DFT results

Within r²SCAN, Ba₃W₂O₉ [No. 167] is found to have an optical dielectric constant calculated with r2SCAN of 3.91. SrIn₂P₂ [No. 194] was studied in r²SCAN, where its optical dielectric constant calculated with r2SCAN equals 9.95. Within r²SCAN, HgAu₂SiTeS₃ [No. 8] is found to have an optical dielectric constant calculated with r2SCAN of 9.44. Within r²SCAN, Ba₂ZnP₂ [No. 72] is found to have an optical dielectric constant calculated with r2SCAN of 8.44.